First-principles data

Q: What does r2SCAN give for rhombohedral Mg₂Pt₃Si₂ in R3m?
A: The PDOS(EF) of platinum 5d orbitals per eV per atom of Pt is 0.50 and the PDOS(EF) of silicon 3p orbitals per eV per atom of Si is 0.60.